| compound | space group | case | theory | remark | net magnetization [Bohr magnetons per atom] |
|---|---|---|---|---|---|
| cubic CoNiSi | F4̄3m | (1 1 0) surface plane, film thickness 7.6 Å | DFT-PBE | - | 0.29 |
| Ru | - | (101̄0)-cut slab, about 12 Å thick, with iron in place of the outermost ruthenium | AM05 | - | 0.49 |
| Br₄FeI₄Ni₃ | - | 2D sheet | DFT (LDA) | - | 0.79 |
| trigonal As₂MnNb | P3̄m1 | - | DFT-PBEsol | - | 0.73 |
| Hg2MnReO6 | Fm-3m | - | DFT (r2SCAN) | not the ground state | 0.42 |
| cubic BaO₆RuSrZr | F4̄3m | - | DFT-PBE | - | 0.20 |
| rhombohedral CrCuSe₂ | R3m | (112̄0) surface plane, film thickness 5.5 Å | DFT-PBEsol | - | 0.75 |
| Co | - | (111)-cut slab, about 8 Å thick, with palladium in place of the outermost cobalt | DFT (LDA) | - | 0.94 |